We ran r2SCAN with HSE06 band edges on a Ge-on-Mg antisite defect in Ge2MgO7Sr2 melilite (remark: further charges may be stable) and found that its trap level Et − Ev (2+/0) is 3.96 eV and its trap depth Ec − Et (2+/0) is 1.53 eV.
We ran r2SCAN with HSE06 band edges on a Nb-on-Hf substitution in tetragonal ordered Hf0.25Zr0.75O2 (space group I-42m) and found that its trap level Et − Ev (+/0) is 4.27 eV, its trap depth Ec − Et (+/0) is 1.56 eV and its trap depth Ec − Et (0/−) is 1.20 eV.
We ran r²SCAN on Al on Ge's site next to Ga on Ge's site in diamond-cubic Ge (space group Fd-3m) and found that its trap level Et − Ev (−/2−) is 0.15 eV.
We ran r2SCAN with HSE06 band edges on a W-on-Bi substitution in orthorhombic Bi2O7Sr2 (space group Imma) (Wyck. 4d, x/a = 0.25, y/b = 0.25, z/c = 0.75) (remark: further charges may be stable) and found that its trap level Et − Ev (+/0) is 1.66 eV and its trap depth Ec − Et (+/0) is 0.01 eV.